Computed values

Compound, Space group, Theory, Remark, Result
β-GeBr4, -, "PBEsol, with HSE06's band energies", not converged, "electron momentum scattering time 12 fs; best-axis electron mobility from a full-matrix-element calculation 18 cm² V⁻¹ s⁻¹; absolute value of the Seebeck coefficient S at n = 10¹⁸ cm⁻³ (n-type, same model) 450 μV/K; DOS effective mass m*d of electrons with HSE06 band energies 1.33 m_0; n-type weighted mobility μn(md*/m0)^(3/2) 19 cm² V⁻¹ s⁻¹"
RbRhTe2, P-3m1, "PBEsol, with HSE06's band energies", -, "electron momentum scattering time 82 fs; best-axis electron mobility from a full-matrix-element calculation 610 cm² V⁻¹ s⁻¹; absolute value of the Seebeck coefficient S at n = 10¹⁸ cm⁻³ (n-type, same model) 470 μV/K; DOS effective mass m*d of electrons with HSE06 band energies 1.02 m_0; μn in the basal plane of a hexagonal, trigonal or tetragonal structure 610 cm² V⁻¹ s⁻¹; electron weighted mobility μw 490 cm² V⁻¹ s⁻¹"